First-principles data

WC gives ordered CdSe0.5S0.5 (P6_3mc) a computed minimum direct energy gap of 0.604 eV.

PET-OMat-S (machine-learned potential) predicts that RuCo3GeSi3 (R3) has an isotropic shear modulus μ (Hill approximation) of 93.74 GPa, a modulus of elasticity (Hill average) of 242.6 GPa, an elastic stiffness coefficient c11 of 316.2 GPa, an elastic stiffness coefficient c12 of 129.8 GPa, an elastic stiffness coefficient c13 of 132.8 GPa and an elastic stiffness coefficient c33 of 344.8 GPa.

DFT (LDA) gives MnTiO4 (Cmmm) (biaxial ε_∥ = +1.6%, (100) plane) a unit-cell parameter a of 6.242 Å, a length of lattice vector b of 6.434 Å, a c-axis lattice parameter of 2.910 Å, a calculated density of 4.740 g cm⁻³, a mean distance to the closest neighbouring atom of 1.886 Å and a shortest O nearest-neighbour distance of 1.871 Å.

DFT (LDA) gives ScGaN2 (P4/mmm) a compression modulus of 222 GPa.

DFT (LDA) gives FeIn2TiO6 (P-6m2) a total magnetic moment per atom of 0.23 μ_B/atom.

DFT-r2SCAN predicts that ScBa2NbO6 (P4/mmm) (-0.8% biaxial strain in the (001) plane) has a unit-cell parameter a of 4.083 Å, a c-axis lattice parameter of 8.347 Å, a calculated density of 6.068 g cm⁻³, a mean distance to the closest neighbouring atom of 2.165 Å, a shortest Sc nearest-neighbour distance of 2.042 Å and a distance from scandium to the furthest atom in its first coordination sphere of 2.228 Å.

DFT-PBEsol gives hexagonal molybdenum monophosphide (ε_biax = +2.4% in the (0001) plane, all other strains zero) a density of states N(E) averaged over approximately E_F ± 0.2 eV of 0.443 states/eV per atom, an average Fermi velocity of 5.634 10⁵ m/s, a strain-induced change in total energy of 23.36 meV atom⁻¹ and a mean in-plane stress σ_∥ (positive = tensile) of 10.66 GPa.

DFT-PBE predicts that ordered ZnS0.5Se0.5 (P3m1) (uniaxial [11-20] strain of +1.5%) has a volume per atom of 21.9 Å³/atom.